First-principles data

formula & method & d$_{min}$(adatom–Mo) at the saddle point of the lowest-energy hopping path [angstrom] & height h at the TS of the most favorable hop, above the top atom of the clean surface [angstrom] & net atomic charge from Bader analysis at the saddle of the easiest hop [e] & absolute Hirshfeld spin moment of the adatom at the saddle point of the easiest hop [μB] \\
\hline
a single Al adatom on Mo(110) under 3% of biaxial compression & r2SCAN+rVV10 & 2.54 & 2.08 & 0.62 & 0.00 \\